{"formula": "reaction CH3OH* + O* → CH3O* + OH* on Ru(0001) precovered with 11.8 O per nm²", "case": "surface cell area 1.02 nm²", "xc": "r²SCAN+rVV10//rev-vdW-DF2", "remark": "not checked against measurements", "energy of reaction with all species adsorbed separately [eV]": 0.01}